Calculated properties

[PET-MAD-S 1.6 (machine-learned potential)] cubic Ge4Te3S [Pm-3m, #221]: shear modulus (Hill average) = 38.85 GPa, Young's modulus (Hill average) = 94.32 GPa, highest zone-centre vibration of the computed cell = 111.3 cm⁻¹, Poisson's ratio (Hill average) = 0.214, longitudinal speed of sound in a polycrystal = 4.280 km/s, transverse speed of sound in a polycrystal = 2.583 km/s